Calculated properties

With DFT (LDA), we obtain for Mo$_2$N (10$\bar{1}$1) (space group R$\bar{3}$m) (thickness t = 9.8 Å) a γ$_{surf}$ of 2.80 J/m2.

With CHGNet 0.3.0+D3(BJ) (machine-learned potential), we obtain for chalcopyrite MgSiAs$_2$ (110) (thickness t = 6.3 Å) a γ$_{surf}$ of 0.69 J/m2.

Calculations on tetragonal GeAs (100) (thickness t = 13.1 Å) with WC (remark: doubtful: it includes the strain energy of another functional's geometry) yield a γ$_{surf}$ of 0.74 J/m2.

Calculations on rutile VO$_2$ (100) (thickness t = 4.5 Å) with DFT (LDA) yield a γ$_{surf}$ of 1.16 J/m2.

Calculations on the (1 0 0) surface of monoclinic HfTiGa2As2 (space group C2) (8.9 Å thick) with DFT (PBE) (remark: doubtful: it includes the strain energy of another functional's geometry) yield a γ$_{surf}$ of 1.17 J/m2.

Calculations on TiNbGe$_2$Si$_2$ (100) (space group C2) (thickness t = 4.3 Å) with DFT (PBEsol) yield a γ$_{surf}$ of 1.63 J/m2.

Calculations on LiFeAs (100) (space group P4/nmm) (thickness t = 5.7 Å) with SevenNet-l3i5 (machine-learned potential) yield a γ$_{surf}$ of 0.95 J/m2.

With DFT (r2SCAN), we obtain for beta-MoGe$_2$ (110) (space group I4/mmm) (thickness t = 11.8 Å) (remark: doubtful: it includes the strain energy of another functional's geometry) a γ$_{surf}$ of 1.83 J/m2.